According to r²SCAN, an O atom (bonded to 3 Ga; 2.65 Å from the defect) at interstitial H (charge -1; as H on metal; nearest metals Ga at 1.6 Å, Zn at 2.1 Å, In at 2.7 Å, Zn at 3.2 Å and Ga at 3.3 Å) in amorphous In-Ga-Zn oxide (In:Ga:Zn = 1:3:6) (remark: not checked against measurements; a learned potential made the glass; usually not the lowest form at this charge; includes a lasting rearrangement of the glass; without the cell's charged background, about 0.2 eV higher per unit of positive charge; with the core hole its sign may differ) has an initial-state O 1s binding energy relative to the average for oxygen in the defect-free film of 0.55 eV and an O 1s binding energy shift in the initial-state approximation, relative to the same atom without the defect of -0.21 eV.

At the rev-vdW-DF2//r2SCAN+rVV10 level, the reaction O-H* + Mo(PhEt)2 → O-Mo(PhEt)(PhEt·H)* (Mo(PhEt)2 = bis(ethylbenzene)molybdenum) on amorphous SiO2 with 4.1 OH per nm² (1.45 nm² cell) (remark: r2SCAN+rVV10 missed its lab check on barriers; a lower path may exist; an approximate top, which may be no true saddle; one patch of a glass that a learned potential made; the slab has a lower form) shows a reaction barrier from the adsorbed state of 1.02 eV and a TS energy relative to separated reactants of -0.05 eV.

At the CCSD(T)//ωB97X-D3(BJ) level, the gas-phase dissociative ionization e⁻ + V(SH) → V⁺ + SH + 2 e⁻ (remark: not checked against measurements) shows a thermodynamic threshold energy at 0 K of 9.91 eV.

At the ωB97M-V//r2SCAN+rVV10 level, AlCl3 adsorbed on H-terminated diamond(111) (one H per surface C) (molecular adsorbate, areal density 1.14 nm⁻²) (remark: not checked against measurements; counts from the monomer, though the vapour can be largely dimers) shows an adsorption energy (negative if bound) of -0.53 eV.

At the r²SCAN level, the Mg–F complex (Mg_{Ga}–F_{i}) in wurtzite gallium(III) nitride (defect charge of -2) (remark: such values missed their lab check, which had only other elements) shows an initial-state Ga 2p BE shift vs. the perfect crystal (avg. of 2 atoms, 2.4 Å from defect center) of -1.12 eV, an initial-state Ga 2p BE shift vs. the perfect crystal (avg. of 2 atoms, 2.7 Å from defect center) of -0.84 eV, an initial-state ΔBE(Ga 2p) vs. defect-free crystal (single atom at r = 3.4 Å from defect center) of -0.93 eV, an initial-state ΔBE(Ga 2p) vs. defect-free crystal (single atom at r = 3.5 Å from defect center) of -0.65 eV and an initial-state ΔBE(Ga 2p) vs. defect-free crystal (single atom at r = 4.0 Å from defect center) of -0.73 eV.

At the DD-PBE0 on HSE06 geometries level, interstitial F next to interstitial H in InGaZnO4 (P2/m) (Ga and Zn ordered in rows, charge +1, spin 1/2, about C1 symmetry, nucleus: O with 2 Ga at 1.81 to 2.07 Å and 1 Zn at 2.02 Å, 2.25 Å from the atom with the most spin) (remark: a lower, rearranged state exists) shows an isotropic part of the ¹⁷O hyperfine tensor of -41.6 MHz, an axial component of the ¹⁷O hyperfine tensor, (A∥ − A_iso)/2 of -60.6 MHz, a ¹⁷O quadrupolar coupling constant CQ of -4.63 MHz and a spin-up minus spin-down electron count in the atom's Voronoi cell of 0.360 electrons.

At the RPBE//rev-vdW-DF2 level, AlCl-covered Mo(110) (periodic surface cell of 1.12 square nanometres) (remark: not checked against measurements) shows a mean energy of adsorption per adsorbed species at 0.9 nm⁻² (more negative = stronger binding, zero = unbound) of -2.40 eV, a mean energy of adsorption per adsorbed species at 7.1 nm⁻² (more negative = stronger binding, zero = unbound) of -2.43 eV, a mean energy of adsorption per adsorbed species at 8.9 nm⁻² (more negative = stronger binding, zero = unbound) of -2.40 eV, a mean energy of adsorption per adsorbed species at 10.7 nm⁻² (more negative = stronger binding, zero = unbound) of -2.21 eV, a mean energy of adsorption per adsorbed species at 11.6 nm⁻² (more negative = stronger binding, zero = unbound) of -1.92 eV and a mean energy of adsorption per adsorbed species at 12.5 nm⁻² (more negative = stronger binding, zero = unbound) of -1.70 eV.

At the ωB97M-V/SMD//B3LYP-D4 level, the hydrolytic cleavage of the Si-O bond in aqueous Si(CH3)(OH)2-OSi(OH)3 (a cluster representing a low-k OSG dielectric) (associative mechanism, in pure water, 3 extra water molecules treated explicitly) (remark: this method missed its lab check) shows a gas-phase electronic energy term in the Gibbs free energy barrier ΔG‡ at 25 °C of 24.3 kJ/mol, a continuum solvation contribution to ΔG‡ at 25 °C of 11.3 kJ/mol, a ZPE correction to the activation free energy at 25 °C of 14.5 kJ/mol, a thermal enthalpy part of the Gibbs energy barrier at 25 °C of -5.6 kJ/mol and an entropic component of the activation free energy (−TΔS, 25 °C) of 57.1 kJ/mol.

At the LAK on r2SCAN geometries level, a Zn atom (bonded to 4 O; 2.71 Å from the defect) at interstitial H (charge -1; as a hydroxyl; nearest metals Zn at 2.4 Å, Zn at 2.5 Å, In at 2.6 Å, Zn at 2.7 Å and In at 2.9 Å) in amorphous In-Zn-O with In:Zn = 1:5 (remark: such values missed their lab check; a learned potential made the glass; it may ionize in a larger cell; metals trap two of the electrons, and in HSE06 such forms are almost never as stable as charge +1) shows a ⁶⁷Zn quadrupolar coupling constant C_Q of 28.7 MHz.

At the PBE0-D3(BJ) on r2SCAN+rVV10 geometries level, the reaction Si-O + HCl → Si-Cl + H-O of one molecule with one Si-O bond in Si36F8O68 model of FSG (SiOF) containing 7 atom % F (at one 1.62 Å bond picked for a low product, with the attacked Si bonded to 1 F and 3 O, and the leaving O to 2 Si at an angle of 135° to the bond) (remark: barely checked against measurements; the glass is a bond-switching model; probably about 0.2 eV too low, to judge by coupled cluster on molecules) shows a transition-state energy relative to the gas-phase molecule and pristine glass of 1.23 eV and a ΔE‡ relative to the molecule's lowest minimum beside the bond of 1.61 eV.

At the PBE0-D3(BJ)//ωB97X-D3(BJ) level, the gas-phase dissociative ionization e⁻ + Zn(NEtMe)2 → Zn(NEtMe)⁺ + NEtMe + 2 e⁻ (remark: not checked against measurements) shows a thermodynamic threshold energy at 0 K of 9.94 eV.

At the ωB97M-V//ωB97X-D3(BJ) level, the gas-phase dissociative electron attachment e⁻ + AlCl2(OPh) → AlCl2⁻ + OPh (remark: not checked against measurements) shows a thermodynamic threshold energy at 0 K of 1.71 eV.

According to rev-vdW-DF2, a two-layer vdW heterostructure stacked AbA BcB with WSe2 beneath MoSSe (Se-Mo-S from the bottom) (stacking sequence read from the bottom up, capital letters denote anions, lattice-matched by strain) (remark: not checked against measurements) has a valence band edge referenced to the upper vacuum level of -6.041 eV and a conduction band minimum relative to the top vacuum level of -4.762 eV.

At the ωB97X-D3(BJ) level, gaseous IrF5 (name: iridium pentafluoride) shows a ZPE of 0.307 eV, a lowest harmonic vibrational frequency of 112 cm-1 and a highest vibrational frequency in the harmonic approximation of 751 cm-1.

According to r2SCAN+rVV10, zinc blende Ga0.75Sc0.25N with Gd on 12.5% of the cation sites (stress-free, one quasi-random Ga30Sc12Gd6N48 cell) (remark: not checked against measurements) has a cell length a of 4.683 angstrom.

At the collision-limit rate theory on ωB97M-V//ωB97X-D3(BJ) level, gas-phase abstraction from BCl3 by atomic hydrogen to form BCl2 and HCl (remark: no saddle was found, and the real rate may be far lower) shows a log10 k∞ at 100 °C (upper limit, k∞ in cm³ molecule⁻¹ s⁻¹) of -16.9, a log10 k∞ at 200 °C (upper limit, k∞ in cm³ molecule⁻¹ s⁻¹) of -14.7, a log10 k∞ at 300 °C (upper limit, k∞ in cm³ molecule⁻¹ s⁻¹) of -13.3 and a log10 k∞ at 400 °C (upper limit, k∞ in cm³ molecule⁻¹ s⁻¹) of -12.3.

At the BEEF-vdW on rev-vdW-DF2 geometries level, an ordered monolayer of the thiol C2H6S (R-SH → RS* + H*, R = ethyl, H* on a surface anion) on adsorbate-free monoclinic HfO2(001) surface (3.79 × 10¹⁴ molecules/cm², 1 per cell) (remark: this kind of calculation missed its lab check; such changes were mostly too negative) shows a coating-induced vacuum level shift without band bending of -1.14 eV.

At the PBEsol on HSE06 geometries level, interstitial O next to interstitial O in alpha-Al2O3 (R-3c) (charge +1, spin 1/2, about C1 symmetry) shows a total spin population on the Al atoms of 0.01 electrons and a total spin population on the O atoms of 0.99 electrons.

At the r2SCAN on r2SCAN+rVV10 geometries level, a surface Ta atom (bonded to H and 5 N; 0.5 Å below the adsorbate-free surface's top heavy atom) beside reacted AsH3 (split into AsH2 (on Ta) and H (on Ta)) on bare cubic TaN(100), distorted (coverage 0.65 per nm²) (remark: the thin slab distorts; the surface is metastable, as it has a lower form; other products may be lower) shows a Bader atomic charge q(Ta) in the electronic ground state of 2.01 e and a Bader charge on Ta in the core-hole state, including the charge of the hole of 1.48 e.

At the HSE06//r2SCAN+rVV10 level, the reaction NH2(surface) + HBr(g) → Br(surface) + NH3(g) on β-Si3N4(0001) with surface densities of 6.0 nm⁻² NH2 and 6.0 nm⁻² NH, following replacement of 6.0 nm⁻² NH2 with Br (in-plane supercell area: 1.50 nm2) (remark: not checked against measurements) shows a mean reaction energy between zero coverage and this coverage of -0.24 eV and an average reaction energy from 4.0 per nm² to this coverage of -0.11 eV.

At the r2SCAN + Boltzmann transport with a constant relaxation time level, Sc3RuC4 (Immm) (r2SCAN structure, axes a < b < c) (remark: this method missed its lab check on Hall coefficients for a constant mean free path; the lattice has imaginary phonons at 295 K in one or more functionals; the mean Hall coefficient's sign depends on the scattering that is assumed; so anisotropic that a polycrystal's value can lie far from the mean) shows an ordinary low-field Hall coefficient RH for B ∥ a at 295 K (negative for electrons) of 2.20 ×10⁻¹⁰ m³/C, a 295 K ordinary Hall coeff. (low field, B along b, − for electrons, + for holes) of 6.16 ×10⁻¹⁰ m³/C, a low-field ordinary Hall coefficient RH at 295 K for B ∥ c of 1.23 ×10⁻¹⁰ m³/C and a directionally averaged low-field Hall coefficient R0 at T = 295 K of 3.20 ×10⁻¹⁰ m³/C.

At the r2SCAN+rVV10 level, sphalerite-type AlN with 2.08% Be occupancy of the cation sites and 2.08% O occupancy of the anion sites (cell and ions relaxed to zero stress, single Al47BeN47O SQS cell) shows a Q_Bader(Al), mean of 2.49 e, a Q_Bader(Be), mean of 1.73 e, a Q_Bader(N), mean of -2.49 e and a Q_Bader(O), mean of -1.76 e.

According to rev-vdW-DF2//r2SCAN+rVV10, the reaction N-AlMe2* + N → N-AlMe(CH2)* + NH (hydrogen abstraction by a radical; following N-H* + AlMe3 → N-AlMe2* + CH4; the grafted Al is bonded to one N and one NH2 of the surface) on AlN(10-10), with one NH2 on each top Al and one H on each top N (0.93 nm² cell) (remark: not checked against measurements; no other adsorption site was searched) has an adsorption energy prior to reaction (negative values indicate binding) of -0.12 eV.

At the a collision-limit estimate on ωB97M-V//PBE0-D3(BJ) level, the gas-phase reaction SbCl2 → SbCl + Cl (remark: not checked against measurements) shows an upper-bound log10 k(p→∞) at 200 °C, with k in s⁻¹ of -19.5, an upper-bound log10 k(p→∞) at 300 °C, with k in s⁻¹ of -13.4 and an upper-bound log10 k(p→∞) at 400 °C, with k in s⁻¹ of -9.1.

According to harmonic transition-state theory on optB88-vdW//rev-vdW-DF2, the reaction Al(CH3CH(CH2)CH3)(Me-amd)* → Al(CH3CH(CH2)CH3)* + Me-amd* on Al-terminated θ-CuAl2(001) (Me-amd: N,N'-dimethylacetamidinate) (remark: the same calculation in rev-vdW-DF2 missed its lab check on barriers; the saddle has no imaginary mode on a rigid slab; DFT didn't follow the whole path) has a log₁₀ of the forward rate constant kf (s⁻¹) at 200 °C of 4.5, a log₁₀ of the forward rate constant kf (s⁻¹) at 300 °C of 5.9, a log₁₀ of the forward rate constant kf (s⁻¹) at 400 °C of 7.0 and a log10 of the reverse reaction rate per site in s⁻¹ at unit coverages and 300 °C of 6.6.

At the r2SCAN with HSE06 band edges + a polaron self-interaction correction level, an Y atom occupying a Ge lattice site (Y_{Ge}) in quartz-type germanium oxide (remark: such peaks were too low in GaN; this method missed its lab check on levels) shows a peak photon energy emitted if electron capture by the 0 charge state is radiative of 1.70 eV.

At the transition-state theory on optB88-vdW//r2SCAN+rVV10 level, the reaction HfCp(NMe2)3 → Hf(C5H5)(NMe2)2* + NMe2* (HfCp(NMe2)3 = (cyclopentadienyl)tris(dimethylamido)hafnium) at a full inhibitor layer of butanethiol (bound by BuSH → C4H9S* + ½ H2; 5.7 per nm²), less one molecule per cell, on clean Ru(0001) surface (1.57 nm² periodic slab, gas held at 10 Pa) (remark: not checked against measurements; from a constrained structure, not a true saddle; with estimated vibrations) shows a log10 of the forward rate constant from the adsorbed state (s⁻¹) at 250 °C of -40.2.

At the r2SCAN+rVV10 level, the rearranged hydroxylated (OH-terminated) hexagonal La2O3(0001) surface at an adsorbed HCl coverage of 1.7 nm⁻² (in-plane supercell area: 1.20 nm2) (remark: a rebuilt layer, which a real surface needn't reach; from a provisional projection) shows a pre-modification mean ICOHP of the back bonds to O that survive, at surface La that becomes bonded to 1 added Cl of -3.19 eV and a final-state average ICOHP of the unbroken back bonds to O of surface La atoms having 1 added Cl neighbors of -3.15 eV.

According to ωB97M-V/SMD//B3LYP-D4 with no outer waters, aqueous [TeF6(OH)]⁻ (pentagonal bipyramidal, singlet) has an intrinsic atomic orbital partial charge on tellurium of 3.02 e, a mean IAO charge of the coordinated fluorine atoms of -0.61 e, a hydroxide ligand IAO charge of -0.39 e and a most positive H atomic charge (IAO) of 0.437 e.

According to B2GP-PLYP-D3(BJ)//ωB97X-D3(BJ), the gas-phase dissociation Hf(CH2SiMe3)Cl3 → HfCl3 + CH2SiMe3 (remark: not checked against measurements) has a D_0 of 3.62 eV.

At the RPBE//r2SCAN+rVV10 level, the reaction O-ZnEt* + O3 → O-Zn(CH2CH2-OOOH)* (oxidant's insertion; following O-H* + ZnEt2 → O-ZnEt* + C2H6; the grafted Zn is bonded to one O and one OH of the surface) on hydroxylated wurtzite ZnO(0001) (5.6 bridging OH nm⁻²) (1.08 nm² simulation cell) (remark: not checked against measurements; a higher saddle may lie on the way; a spin crossing wasn't calculated; an electron probably moves on adsorption; its electronic state is in doubt; one determinant describes ozone poorly; the polar slab has an unscreened field; the surface has already gained unpaired spins) shows an energy barrier measured from the adsorbed state of 0.62 eV.

According to r²SCAN, a single interstitial Zn atom in a-Al2O3 (in charge state +1, EF = (E_VBM + E_CBM)/2, averaged over the most favourable site per cell) (remark: not checked against measurements; a learned potential made the glass) has a solution energy relative to bulk Zn of 1.61 eV and a dissolution energy with respect to a free Zn atom of 0.14 eV.